1. gaseous Fe(C13H9)(C5H5) (C13H9 has SMILES c1ccc2c(c1)cc1cccc[c-]12), from the crystal with space group Cmc21, 2 formula units per primitive cell: r²SCAN on an unrelaxed geometry taken from a crystal energy of the S = 1 state relative to the S = 0 state 108 kJ/mol, energy of the S = 2 state relative to the S = 0 state 214 kJ/mol